First-principles data

Task: estimate the r2SCAN result for monoclinic Zr₈Tc(001) in C2/m.
Answer: workfunction 3.52 eV

Q: What does HSE06 give for GaGe6As in I-42m?
A: The formation enthalpy is -0.02 eV/atom.

Q: What does r2SCAN give for Pt4SeS3 in P-42m?
A: The net magnetization is 0.00 μB/atom.

Task: estimate the PBEsol result for orthorhombic HoScMg(013) in Pnma.
Answer: workfunction 3.54 eV

Q: What does r2SCAN give for orthorhombic Zr₃CdO in Cmcm?
A: The volumetric mass density is 7.34 g/cc, the energy above the convex hull of competing phases is 26 meV per atom and the total density of states (TDOS) at EF is 0.55 per eV per atom.

Task: estimate the r2SCAN result for monoclinic LaPd₃Au₉ in C2/m.
Answer: compression modulus 133 GPa

Q: What does Meep, on r²SCAN with the gap of HSE06 give for orthorhombic SrFe₂S₃ in Pmc2₁ (gap: HSE06, wavelength: 193, period: 100, width: 30, height: 150)?
A: The polarization extinction ratio (PER) of the wire grid at 193 nm is 42.1 dB and the pass-axis transmittance of the wire grid at 193 nm is 26 %.

Q: What does r²SCAN, for the best-conducting or the mean polarisation give for NaLi2Sn in Fm-3m?
A: The lowest plasmon energy for the electric field along the most conductive direction or averaged over directions is 1.96 eV.

Task: estimate the r²SCAN+U with independent particles and r²SCAN+U's gap, where absorption reaches 1 per μm result for monoclinic RhVO₄ in C2/m (remark: by direct transitions alone, 0.14 eV above the indirect gap).
Answer: absorption onset (α = 1 μm⁻¹) 1.47 eV

Task: estimate the r2SCAN result for Cd2HfNbO6 in R-3.
Answer: compression modulus 101 GPa

Task: estimate the r²SCANh result for tetragonal Rb₂ZnAlAs₂I in I-4m2.
Answer: computed minimum direct energy gap 1.36 eV, volumetric mass density 4.38 g/cc and energy above the convex hull of competing phases 1 meV per atom

Task: estimate the r2SCAN result for cubic CsKHfMoN₄ in P2₁3.
Answer: net magnetization 0.00 μB/atom

Task: estimate the r²SCAN+DMFT at 600 K with a fixed double counting, paramagnetic, with an assumed rate for phonons result for μ-W₆Fe₇ (double counting: fixed, bands: r2scan, kelvin: 600).
Answer: ρ_DMFT(600 K) 75 uOhm cm

Task: estimate the r2SCAN result for tetragonal Zr₂(BO₄)(PO₄) in I-4m2.
Answer: compression modulus 223 GPa

Q: What does r2SCAN give for cubic LaPd(110) in Pm-3m?
A: The workfunction is 2.61 eV.

Q: What does HSE06 give for tetragonal TlPb₄LaSe₆ in I4₁/amd?
A: The computed band gap is 0.72 eV.